Computed values

PBEsol on rescaled r²SCAN geometries predicts that the Ti-Ti pair (Ti on Al's site) in RuAl [Pm-3m] (CsCl type structure, 108-site supercell) (remark: not checked against measurements) has a binding energy (of the most stable configuration found, positive if they attract) of -0.031 eV.
rev-vdW-DF2 predicts that an ordered monolayer of the carboxylic acid C12H25NO2 (R-COOH → RCOO* + ½ H2, R = 11-aminoundecyl) on bare Ta(110) (5.21 molecules per nm², 2 per cell) (remark: not checked against measurements) has a work function of the uncoated surface of 5.02 eV.
rev-vdW-DF2 gives Ir(CH2CHCH2)(CO)3(ads) → Ir(CH2CHCH2)(CO)2(ads) + CO(ads) on O-covered Ir(111), initial O coverage 7.4 atoms nm⁻² (1.61 nm² cell) (remark: this method missed its lab check on clean surfaces' barriers; the clean surface's value is doubtful) an energy of the transition state less that on the clean surface, both relative to the gas of 1.33 eV.
scalar-relativistic PBE0 predicts that an isolated neutral Lu–Ta atom pair (lowest electronic state found, spin-unrestricted) (remark: unlike r2SCAN's) has a net number of unpaired spins (0.45 Å apart) of 2, a net number of unpaired spins (1.4 Å apart) of 2, a net number of unpaired spins (1.5 Å apart) of 2, a net number of unpaired spins (1.6 Å apart) of 2, a net number of unpaired spins (1.8 Å apart) of 2 and a net number of unpaired spins (2.2 Å apart) of 6.
PBEsol on r²SCAN geometries gives silver diffusion via vacancies in osmium [P63/mmc] (on Os's site, paired with a vacancy of Os) (remark: not checked against measurements) a migration barrier (within the (001) plane) of 3.22 eV, a upper bound on the migration barrier (in all three dimensions) of 3.40 eV, a top of the highest hop in which the guest moves (above the lowest guest-vacancy pair) of 1.63 eV and a solute-vacancy binding energy (positive if they attract) of 0.55 eV.
DD-r²SCAN gives the magnesium–titanium complex (Mg_Si–Ti_Si) in 4H-carborundum (on the quasi-cubic site of Si and the quasi-cubic site of Si, net spin 2 μB at charge 0 and 1 μB at charge -1) (remark: the spin is unsure; such values missed their lab check) a relaxation energy (charge 0, from the geometry of charge -1) of 0.31 eV, a Huang Rhys factor (charge 0, from the geometry of charge -1) of 4.5, an effective phonon energy (charge 0, along the 0/-1 configuration coordinate) of 60 meV, a relaxation energy (charge -1, from the geometry of charge 0) of 0.35 eV, a Huang Rhys factor (charge -1, from the geometry of charge 0) of 4.7 and an effective phonon energy (charge -1, along the 0/-1 configuration coordinate) of 66 meV.
rev-vdW-DF2 predicts that the reaction Ru(CH3)Cp(CO)2* → Ru(CH3)(CO)2* + (Cp)* on Ru(0001) precovered with 7.5 CO per nm² (1.59 nm² cell) (remark: this method missed its lab check on clean surfaces' barriers; the barrier may be too high, as the path starts above the reactants' lowest state; the path may rise further; only an estimate, as no saddle converged) has an activation barrier from the adsorbed reactant of 1.30 eV and an energy of the transition state relative to the gas-phase reactant of -1.24 eV.
DD-r²SCAN + one-dimensional multiphonon theory with HSE06 coupling predicts that substitutional germanium on the boron site (Ge_B) in cubic boron monoarsenide [F-43m] (net spin 0 μB at charge +1 and 1 μB at charge 0) (remark: other routes probably dominate; such values missed their lab check badly, and real capture can be far faster) has a direct multiphonon capture cross-section at 300 K (electron capture at charge +1) of 2.2e-14 cm².